In-Ga-O in the amorphous phase (In:Ga at. ratio 1:5), Ga atom (with a share of the trapped electrons; neighbours O at 1.85, 1.91 and 1.92 Å; nearest metal Ga at 2.42 Å; 1.53 Å from the defect) at an O vacancy (charge 0; the missing O was bonded to 3 Ga; nearest metals Ga at 1.5 Å, Ga at 1.6 Å, Ga at 2.3 Å, In at 3.5 Å and Ga at 3.7 Å) / DFT-r2SCAN (remark: a learned potential made the glass) / Δns in the atomic sphere relative to the same atom without the defect 0.09
lone Al atom adsorbed on Ta(110) with both in-plane lattice constants expanded by 1.5% / RPBE (remark: the same calculation in r2SCAN+rVV10 missed its lab check on metal adatoms) / Eb of the adatom relative to the free atom (negative = bound) -3.371 eV
wurtzite beryllium oxide (P63mc), V_{Be}-B_{Be}, ground-state structure at each charge state q / DFT-r2SCAN (remark: not checked against measurements) / ΔV_rel (q = +1, EF = EV) -0.6 Å^3 / relaxation volume in charge state +1 with the Fermi level at the conduction band minimum 7.3 Å^3 / biaxial strain coefficient of the formation energy ((001) plane, tensile strain positive) in charge state +1, Fermi energy at the valence-band maximum 52 meV/% / dE_f/dε for uniaxial stress ∥ [100] (ε > 0 in tension, q = +1, EF = E_VBM, min. over orientations) -10 meV/% / max. dE_f/dε over orientations (uniaxial stress ∥ [100], tensile ε > 0, q = +1, EF = E_VBM) 53 meV/%
β-Si3N4(0001) with 6.0 NH2/nm² and 6.0 NH/nm², band of the rock of CH3 bonded to C (mixed with the rock of CH3 bonded to N; one mode per cell) at the reacting site after the step N-Hf(NH2)(NEtMe)2* + NH3 → N-Hf(NH2)2(NEtMe)* + HNEtMe (earlier: Hf(NEtMe)4 binds at N-H and loses NEtMe as HNEtMe, then NH3 replaces the grafted group's NEtMe with NH2, releasing HNEtMe), 1.5 nm² surface cell / DFT-PBEsol (remark: not checked against measurements; the product may have lower forms; rough, from few k-points) / total in-plane IR intensity per cell (both components added) 13 km/mol
hydroxylated α-Al2O3(0001), with 15.3 bridging OH per nm², reaction O-H* + Al(OMe)3 → O-Al(OMe)2* + MeOH (first ligand exchange), 1.37 nm² cell / transition-state theory on RPBE//r2SCAN+rVV10 (remark: r2SCAN+rVV10 missed its lab check on barriers; the products lie above the transition state) / log10 of the first-order rate constant in s⁻¹ for barrier crossing from the adsorbed state at 100 °C 10.3 / log10 of the first-order rate constant in s⁻¹ for barrier crossing from the adsorbed state at 200 °C 10.9 / log10 of the first-order rate constant in s⁻¹ for barrier crossing from the adsorbed state at 300 °C 11.2 / log10 of the first-order rate constant in s⁻¹ for barrier crossing from the adsorbed state at 400 °C 11.5
cubic (zinc-blende) ZnS(110) with H2S adsorbed two-thirds molecularly and one-third dissociatively as SH and H, at one molecule per surface Zn site, band of the scissor of SH2 bonded to Zn (3 modes per cell) at the reacting site before the step S-H* + MoO2Cl2 → S-MoO2Cl* + HCl, 1.2 nm² surface cell / rev-vdW-DF2 (remark: not checked against measurements) / surface-normal component of the infrared intensity per cell 4.5 km/mol
Ag substituting for Cu at the Σ5 (310)[001] symmetric tilt grain boundary in θ-CuAl2, solute coverage of one atom per 0.91 nm² / DFT-PBEsol (remark: not checked against measurements) / E_seg at the most stable segregation site, relative to a substitutional site in bulk CuAl2 (negative if bound) -0.07 eV
In-Zn-O in the amorphous phase (In:Zn at. ratio 1:3), In atom (bonded to 5 O; 2.20 Å from the defect) at an O vacancy (charge +2; the missing O was bonded to 1 In and 2 Zn; nearest metals Zn at 2.2 Å, In at 2.2 Å, Zn at 2.2 Å, Zn at 2.5 Å and Zn at 2.8 Å) / DFT-r2SCAN (remark: not checked against measurements; a learned potential made the glass; without the cell's charged background, about 0.2 eV higher per unit of positive charge; with the core hole its sign may differ) / initial-state ΔBE(In 1s) vs. the In mean in the defect-free film 0.07 eV / defect-induced initial-state shift in the In 1s binding energy of the same atom 0.26 eV
clean Si(001)-2×1, band of the antisymmetric deformation of SnH3 bonded to Ge (2 modes per cell) at the reacting site after the step SnH4(g) → SnH3* + H* (at neighbouring atoms of two dimers in one row (bare Ge and bare Ge)), 2.4 nm² cell / DFT-PBEsol (remark: not checked against measurements; the product may have lower forms; rough, from few k-points) / total in-plane IR intensity per cell (both components added) 120 km/mol
C substituting for Si, plus added H, near the SiO2/4H-SiC(11-20) interface, depth 0.9 Å in 4H-SiC, interface 1 / DFT-HSE06 (remark: one site in one model) / net spin moment of the cell at charge +1 0.00 μB
O vacancy near the interface of SiO2 on strain-relaxed Si0.25Ge0.75(001), 0.1 Å into the Si0.25Ge0.75 from interface 1, total charge 0, reaction: Si-Si + HF → Si-F + H-Si / HSE06 + transition-state theory with a kT/h prefactor (remark: one path at one site in one model; an end point may not be fully relaxed; not checked against measurements) / base-10 logarithm of the zero-point-corrected forward rate in s⁻¹ at 125 °C -9.5 / base-10 logarithm of the zero-point-corrected forward rate in s⁻¹ at 400 °C -0.1 / log10 of the ZPE-corrected reverse rate constant in s⁻¹ at 125 °C -8.8 / log10 of the ZPE-corrected reverse rate constant in s⁻¹ at 400 °C 0.3
N dangling bond (backed by two Si) with added H near the interface of Si3N4 on the polar faces of Al0.25Ga0.75N, N-face (000-1) Al0.25Ga0.75N/a-Si3N4 interface 2, 4.6 Å into the Si3N4 / DFT-HSE06 (remark: one site in one model; a lower structure may be missing; not checked against measurements) / final-minus-initial energy of the passivation reaction, exchanging atoms with molecular H2, at EF = Ev + Eg/2 of Al0.25Ga0.75N -2.21 eV
α-cristobalite SiO2(101) with a single-silanol density of 4.9 nm⁻², band of the O-H stretch of weakly hydrogen-bonded OH bonded to Si (the higher in wavenumber of 2 such; one mode per cell) at the reacting site after the step O-H* + MoCl5 → O-MoCl4* + HCl, 1.6 nm² surface cell / rev-vdW-DF2 (remark: the product may have lower forms) / mean length of the bonds involved in the stretch 0.977 Å
amorphous In-Zn oxide (In:Zn = 1:2), Zn atom (bonded to 5 O; 3.60 Å from the defect) at interstitial H (charge -1; as a hydroxyl; nearest metals Zn at 2.4 Å, Zn at 2.5 Å, In at 2.9 Å, Zn at 3.0 Å and In at 3.1 Å) / DFT-r2SCAN (remark: such values missed their lab check; a learned potential made the glass; it may ionize in a larger cell; metals trap two of the electrons, and in HSE06 such forms are almost never as stable as charge +1; includes a lasting rearrangement of the glass) / ⁶⁷Zn C_Q -14.3 MHz / η (EFG) 0.22
the sublimation 2 HgI2(s) → Hg2I4(g), layered structure, space group I41/amd, 8 formula units per primitive cell / rev-vdW-DF2 (remark: this method missed its lab check on differences between like compounds; this functional's sublimation energies depend on the pseudopotentials) / electronic sublimation energy (no vibrational corrections) 146.6 kJ mol⁻¹ / ΔH_sub(298 K) 141.6 kJ mol⁻¹
monoclinic hafnium oxide (P21/c), N_{i}-Ti_{Hf}, charge +2, spin 1/2, about C1 symmetry, nucleus: Hf with 7 O at 2.06 to 2.28 Å and 1 N at 2.43 Å, 2.43 Å from the atom with the most spin / PBEsol on HSE06 geometries / ∫(ρ↑ − ρ↓) dV over the atom's Voronoi cell -0.005 electrons
thermal ALD of MoSi2 on Si-terminated hexagonal MoSi2(10-11) from Mo(C6H6)2, then SiCl4, then H2, doses: 10 Pa for 2 s then 100 Pa for 10 s then 100 Pa for 10 s, with 5 s purges / a mean-field microkinetic model on RPBE//rev-vdW-DF2 (worse than guessing on published processes) (remark: this model missed its lab check; the model has no sink for the precursor's carbon, so any that stays limits growth; no growth of MoSi2; that may be false, as this functional puts deposition too far uphill) / net Mo deposition per ALD cycle at 400 °C 0.00 atoms/nm² / net Si deposition per ALD cycle at 400 °C 0.00 atoms/nm²
Ti diffusion along the coincidence interface of Ru(0001) with O-terminated α-quartz SiO2(0001), near-coincidence 13:4 cell, rotated through 13.9°, SiO2 layer under -0.9% and -0.9% in-plane strain / DFT-PBEsol (remark: the same calculation in r2SCAN missed its lab check; an idealized interface; may depend on the cell's width; metastable, as the host can rebuild around the defect) / segregation energy relative to the most stable site in bulk Ru (negative = favourable) -2.95 eV
Si(CH3)3(OC(CH3)(CHC(CH3)(O)))* → acac* + Si(CH3)3* on Ni(111), acac: acetylacetonate / optB88-vdW//rev-vdW-DF2 (remark: the same calculation in rev-vdW-DF2 missed its lab check) / forward barrier Ea,fwd, referenced to the adsorbed reactant 1.17 eV / transition-state energy referenced to the vapor-phase reactant -0.83 eV
Ir self-diffusion along the Σ11 (113)[1-10] symmetric tilt grain boundary in fcc Ir / DFT-PBEsol (remark: the same calculation in r2SCAN missed its lab check) / Em(V_Ir) along [1-10] 1.15 eV / Em(V_Ir) along [33-2] 2.49 eV / Em^SIA along [1-10] for Ir 0.93 eV / Em^SIA along [33-2] for Ir 1.33 eV
aqueous reaction of water with the SiCN model cluster Si(OH)3-N(CH3)SiH3 that breaks the Si–N bond, +3 explicit H2O, pure H2O, associative / PBE0-D3(BJ)/SMD//B3LYP-D4 (remark: this method missed its lab check; the change with temperature is unreliable; ωB97M-V's Si-N barriers are far below those from measured etch rates) / log10(k_Eyring/s⁻¹) per bond at 80 °C in pure water -0.2 / log10(k_Eyring/s⁻¹) per bond at 160 °C in pure water 0.6
amorphous In-Ga-Zn oxide (In:Ga:Zn = 1:4:1), O atom (bonded to 2 Ga and 2 Zn at 1.89 to 2.20 Å), defect-free, quenched sample 8 / HSE06 on r2SCAN geometries (remark: such values missed their lab check; a learned potential made the glass) / ¹⁷O C_Q -1.65 MHz
regular Si-Si bond with added H and NH2 near the interface of nitrided SiO2 on Si(001), in the silicon, 1.2 Å away from interface 1 / DFT-r2SCAN (remark: one site in one model; this method missed its lab check) / N–H bond length in charge state 0 1.013 Å / harmonic N-H stretch frequency at charge 0 3528 cm^-1 / anharmonic nitrogen-hydrogen stretching wavenumber, charge 0 3382 cm^-1 / harmonic ν̃(N–D) for defect charge 0 2578 cm^-1 / anharmonic N–D stretching-mode wavenumber (q = 0) 2499 cm^-1
vanadium nitride (VN) (P-6m2), vacancy-mediated migration of yttrium, on the V sublattice, in a pair with one V vacancy / RPBE on r2SCAN geometries (remark: not checked against measurements; a structure wasn't relaxed in its final electronic state) / solute–vacancy binding energy (positive = attractive) 1.30 eV